Computed values

According to r²SCAN, ScCuP2 (P4/nmm) has a dip position in the reflection spectrum of 550 nm and a dip reflectance of 45 %. At the r²SCAN level, Y4PdPt3 (No. 25) shows a dip position in the reflection spectrum of 600 nm and a dip reflectance of 42 %. At the r²SCAN level, ScAg2Au (No. 119) shows a dip position in the reflection spectrum of 420 nm and a dip reflectance of 36 %. According to r²SCAN, Y2In3Sn (Pmm2) has a dip position in the reflection spectrum of 420 nm and a dip reflectance of 56 %. According to r²SCAN, BaNi4Ga6 (P-6m2) has a dip position in the reflection spectrum of 440 nm and a dip reflectance of 44 %. According to r²SCAN, V5Mo7 (No. 12) has a dip position in the reflection spectrum of 400 nm and a dip reflectance of 55 %. According to r²SCAN, IrGa (No. 198) has a dip position in the reflection spectrum of 420 nm and a dip reflectance of 40 %. At the r2SCAN+rVV10 level, Y2FeB (No. 160) shows a dip position in the reflection spectrum of 630 nm and a dip reflectance of 54 %. At the r²SCAN level, Sr2PdZnN (P21/m) shows a dip position in the reflection spectrum of 620 nm and a dip reflectance of 34 %. According to r²SCAN, Mg5Pd4Al4 (No. 87) has a dip position in the reflection spectrum of 560 nm and a dip reflectance of 66 %. According to r²SCAN, ScMg2Rh (No. 63) has a dip position in the reflection spectrum of 550 nm and a dip reflectance of 48 %. At the r²SCAN level, HfNb2Mo (No. 71) shows a dip position in the reflection spectrum of 420 nm and a dip reflectance of 51 %. According to r²SCAN, PtBi2S (R-3m) has a dip position in the reflection spectrum of 740 nm and a dip reflectance of 57 %. At the r²SCAN level, LaScGa4 (No. 191) shows a dip position in the reflection spectrum of 440 nm and a dip reflectance of 49 %. According to r²SCAN, ZrPt2In7 (No. 139) has a dip position in the reflection spectrum of 670 nm and a dip reflectance of 54 %. At the r2SCAN+rVV10 level, AgAuTe2 (No. 12) shows a dip position in the reflection spectrum of 420 nm and a dip reflectance of 32 %. At the r²SCAN level, ThGa2 (No. 191) shows a dip position in the reflection spectrum of 480 nm and a dip reflectance of 47 %. At the r²SCAN level, Y2PS (No. 123) shows a dip position in the reflection spectrum of 630 nm and a dip reflectance of 9 %. At the r²SCAN level, hcp Pb shows a dip position in the reflection spectrum of 690 nm and a dip reflectance of 67 %. At the r²SCAN level, Fe5Rh4Ir (P4/mmm) shows a dip position in the reflection spectrum of 570 nm and a dip reflectance of 53 %. According to r²SCAN, La4AgAl3 (P4/mmm) has a dip position in the reflection spectrum of 550 nm and a dip reflectance of 58 %. According to r²SCAN, YNi4Al8 (No. 139) has a dip position in the reflection spectrum of 580 nm and a dip reflectance of 48 %. At the r²SCAN level, MnFeIrAl (F-43m) shows a dip position in the reflection spectrum of 510 nm and a dip reflectance of 49 %. At the r²SCAN level, La2MgSnC (No. 123) shows a dip position in the reflection spectrum of 570 nm and a dip reflectance of 42 %. According to r²SCAN, Y6InAl5 (No. 71) has a dip position in the reflection spectrum of 470 nm and a dip reflectance of 58 %. According to r2SCAN+rVV10, SnTaS3 (No. 62) has a dip position in the reflection spectrum of 410 nm and a dip reflectance of 26 %. According to r²SCAN, Zr4CuC2N (No. 166) has a dip position in the reflection spectrum of 720 nm and a dip reflectance of 42 %. According to r²SCAN, Li2BaMg2Si2 (No. 166) has a dip position in the reflection spectrum of 520 nm and a dip reflectance of 40 %. At the r²SCAN level, Y3Ga4Al7 (C2/m) shows a dip position in the reflection spectrum of 480 nm and a dip reflectance of 62 %. At the r2SCAN+rVV10 level, Y4MgTe5 (No. 87) shows a dip position in the reflection spectrum of 520 nm and a dip reflectance of 11 %. At the r²SCAN level, Mg2GaSn (No. 123) shows a dip position in the reflection spectrum of 720 nm and a dip reflectance of 62 %. According to r²SCAN, Au2ZnIn2 (No. 59) has a dip position in the reflection spectrum of 490 nm and a dip reflectance of 66 %.